First-principles data

compound & space group & method & remark & formation energy [eV per atom] \\
\hline
ZrSiS & P4/nmm & DFT-PBEsol & doubtful: it includes the strain energy of another functional's geometry & -1.35 \\
Fe2PtNi9 intermetallic & P-3m1 & DFT-r2SCAN & doubtful: it includes the strain energy of another functional's geometry & -0.09 \\
NiAgIn intermetallic & P3m1 & DFT-PBEsol & - & -0.01 \\
Ba4Mg2In2SiGe3 & Fmm2 & PET-MAD-S 1.6 (machine-learned potential) & - & -0.56 \\